{"compound": "[Pb(C2O4)(OH)(H2O)]− in water", "system": "distorted seesaw, singlet, ligand bound by 2 carboxyl O; ligand, in any protonation state: oxalate", "method": "ωB97M-V/SMD//B3LYP-D4 with no outer waters", "Wiberg index of the lead–carboxyl oxygen bond": 0.29, "WBO(Pb–OH)": 0.57, "lead–water Wiberg bond order (WBO)": 0.14}